We ran r2SCAN+rVV10 on Tl4SF2 (Cmcm) and found that its energy above the ground-state hull is 68 meV/atom, its cohesive energy (E_coh) is 3.23 eV per atom, its mass density is 8.69 g/cm³ and its E_form (SOC) is -1.106 eV per atom. When La3RhSe2 (I4/mmm) is calculated with r2SCAN+rVV10, the second-order elastic constant C11 is 91.8 GPa, the second-order elastic constant C12 is 59.7 GPa, the second-order elastic constant C13 is 39.9 GPa, the second-order elastic constant C33 is 163 GPa, the second-order elastic constant C44 is 26.8 GPa and the second-order elastic constant C66 is 53.6 GPa. When RbIrPbH6 (P3m1) is calculated with DFT (r2SCAN), the number of electrons in occupied 4p states per Rb atom is 6.0, the occupied Rb 4p band center relative to the valence band maximum is -10.46 eV, the number of electrons in occupied 5d states per Ir atom is 8.0, the occupied Ir 5d band center relative to the valence band maximum is -2.18 eV, the number of electrons in occupied 6s states per Pb atom is 1.9 and the occupied Pb 6s band center relative to the valence band maximum is -6.66 eV. We ran r2SCAN+rVV10 on Ba3AlS5 (I4/mcm) and found that its number of electrons in occupied 5p states per Ba atom is 6.0, its DOS-weighted average of E − EF over occupied Ba 5p states is -11.73 eV, its number of electrons in occupied 3p states per Al atom is 1.8, its number of electrons in occupied 3p states per S atom is 5.1 and its DOS-weighted average of E − EF over occupied S 3p states is -1.38 eV. When rock-salt tin(II) selenide is calculated with r2SCAN+rVV10, the imaginary part of the interband dielectric function at 3 eV is 18 and the imaginary part of the interband dielectric function at 5 eV is 4.0. When La10Re2Br15 (P-1) is calculated with r2SCAN+rVV10, the number of electrons in occupied 5d states per La atom is 1.9, the occupied La 5d band center relative to the valence band maximum is -3.14 eV, the number of electrons in occupied 4f states per La atom is 0.2, the occupied La 4f band center relative to the valence band maximum is -2.54 eV, the number of electrons in occupied 5d states per Re atom is 6.0 and the occupied Re 5d band center relative to the valence band maximum is -1.83 eV. We ran r2SCAN+rVV10 on C10H10N4O2S2 (P-1) and found that its average volume of carbon atoms by Bader partitioning is 9.5 Å³, its average volume of hydrogen atoms by Bader partitioning is 5.9 Å³, its average volume of oxygen atoms by Bader partitioning is 17.2 Å³, its average volume of nitrogen atoms by Bader partitioning is 12.3 Å³ and its average volume of sulfur atoms by Bader partitioning is 26.0 Å³. We ran r2SCAN + SOC on RbCeCuSe3 (Cmcm) and found that its valence-band spin-splitting energy is 0.00 meV, its spin-splitting parameter α of the valence band is 0.00 eV Å, its conduction-electron spin splitting is 0.00 meV and its linear spin-splitting coefficient of the conduction band is 0.00 eV Å. We ran DFT (r2SCAN) on MnNi3 (Pmmn) and found that its N(EF) is 0.74 per eV per atom. When BaAg2GeSe2S2 (C2) is calculated with r2SCAN+rVV10, the me* (DOS) is 0.56 m0, the effective density of states for electrons at room temperature is 1.1e+19 cm⁻³, the spacing of the two lowest CBs is 1.51 eV, the effective hole mass is 0.44 m0, the density-of-states mass md* for holes is 0.45 m0 and the VB effective density of states at room temperature is 7.6e+18 cm⁻³. We ran DFT (r2SCAN) on Mg3CdO4 (Pmmm) and found that its second-order elastic constant C11 is 302 GPa, its second-order elastic constant C12 is 99.6 GPa, its second-order elastic constant C13 is 70.6 GPa, its second-order elastic constant C22 is 267 GPa, its second-order elastic constant C23 is 113 GPa and its second-order elastic constant C33 is 304 GPa. We ran DFT (r2SCAN) on Y2PdGa10 (I4/mmm) and found that its imaginary part of the interband dielectric function at 0.5 eV is 106, its imaginary part of the interband dielectric function at 0.75 eV is 63, its imaginary part of the interband dielectric function at 1 eV is 32, its imaginary part of the interband dielectric function at 1.25 eV is 28, its imaginary part of the interband dielectric function at 1.5 eV is 34 and its imaginary part of the interband dielectric function at 2 eV is 32. We ran DFT (r2SCAN) on La6RuGa2 (P-62m) and found that its N(EF) is 0.93 per eV per atom. When Zr2Rh5Si3 (Cmc21) is calculated with DFT (r2SCAN), the nearest-neighbour Rh–Si distance is 2.32 angstrom, the nearest-neighbour Zr–Si distance is 2.67 angstrom and the nearest-neighbour Zr–Rh distance is 2.77 angstrom. We ran r2SCAN+rVV10 on K4Y3MnS8 (R-3m) and found that its Mn magnetic moment is 4.01 μB. We ran DFT (r2SCAN) on Ni7Pt3 (Pmm2) and found that its nearest-neighbour Ni–Ni distance is 2.39 angstrom and its nearest-neighbour Ni–Pt distance is 2.57 angstrom. We ran r2SCAN shifted to the HSE06 gap on Bi2CdPtO6 (R3) and found that its RI (long-wavelength limit) is 2.54, its clamped-ion dielectric permittivity ε(∞) is 6.45, its real refractive index (589 nm) is 2.76, its long-wavelength refractive-index anisotropy is 0.065, its birefringence at 589 nm is 0.093 and its threshold energy for direct absorption of 1 per micrometer is 2.23 eV. When CuMn2Ti3(PO4)6 (P1) is calculated with r2SCAN+U, the rigidity modulus is 44.8 GPa, the elastic modulus is 120 GPa, the Poisson's ratio ν is 0.34, the mass density is 3.32 g/cm³, the bulk modulus is 126 GPa and the universal anisotropic index is 1.6. We ran r2SCAN+rVV10 on CsRbSeS (P3m1) and found that its me* (DOS) is 0.62 m0, its effective density of states for electrons at room temperature is 1.2e+19 cm⁻³, its spacing of the two lowest CBs is 2.20 eV, its effective hole mass is 2.4 m0, its density-of-states mass md* for holes is 6.2 m0 and its VB effective density of states at room temperature is 3.9e+20 cm⁻³. When Ca6AgZn (I4/mmm) is calculated with DFT (r2SCAN), the average interband contribution to Im(ε) in the 800–2500 nm range is 20. When SrLaFeO4 (I4mm) is calculated with r2SCAN+U, the magnetization M is 0.00 μB/atom. We ran DFT (r2SCAN) on SrCr2As2 (I4/mmm) and found that its mean atoms-in-molecules (AIM) charge on Sr is 1.45 e, its mean atoms-in-molecules (AIM) charge on Cr is 0.71 e and its mean atoms-in-molecules (AIM) charge on As is -1.44 e. When niocalite (Ca7NbSi4O17F) is calculated with DFT (r2SCAN), the average volume of calcium atoms by Bader partitioning is 12.0 Å³, the average volume of niobium atoms by Bader partitioning is 9.3 Å³, the average volume of silicon atoms by Bader partitioning is 2.8 Å³, the average volume of oxygen atoms by Bader partitioning is 16.1 Å³ and the average volume of fluorine atoms by Bader partitioning is 14.8 Å³. We ran r2SCAN+U+rVV10 on Mn(SO4)(OH)·2H2O (P21/c) and found that its second-order elastic constant C11 is 87.2 GPa, its second-order elastic constant C12 is 34.8 GPa, its second-order elastic constant C13 is 32.0 GPa, its second-order elastic constant C22 is 115 GPa, its second-order elastic constant C23 is 32.7 GPa and its second-order elastic constant C33 is 68.7 GPa.